Calculated properties

Q: What does r²SCAN shifted to the HSE06 gap give for FrGa(SO4)2 [P-3, trigonal]?
A: The refractive index at long wavelengths is 1.61, the electronic permittivity is 2.58, the refractive index at 589 nm is 1.62, the birefringence at long wavelengths is 0.009, the birefringence at 589 nm is 0.010 and the Abbe number is 77.

Task: estimate the DFT-r2SCAN result for HfPd3 [Pm-3m].
Answer: shear modulus 91.0 GPa, Young's modulus 236 GPa, Poisson ratio 0.30, density 13.1 g/cm³, hydrostatic bulk modulus 197 GPa and universal anisotropy index 0.20

Task: estimate the DFT-r2SCAN result for La3Ir4Al7 [C2/m, monoclinic].
Answer: colour CIELAB (L*) 80, colour CIELAB (a*) -1, colour CIELAB (b*) 6 and colour CIELAB (C*) 6

Q: What does r²SCAN+rVV10 shifted to the HSE06 gap give for GaHPo [Cm, monoclinic]?
A: The computed onset above band gap is 0.10 eV, the onset of direct absorption at 10 per μm is 2.63 eV, the direct absorption at 589 nm is 6.9 per μm and the efficiency of an ideal solar cell 0.5 μm thick by direct absorption is 26.9 %.